HSE predicts that ordered Hg0.4Zn0.6S0.2Se0.8 (R3m, no. 160) has a V/N of 25 Å³ per atom.
MACE-MPA-0+D3(BJ) (machine-learned potential) gives HgS2Te (C2/m, no. 12) (remark: doubtful: it relaxed to a cell whose proportions differ from the given one's by over 8%) a V/N of 25 Å³ per atom.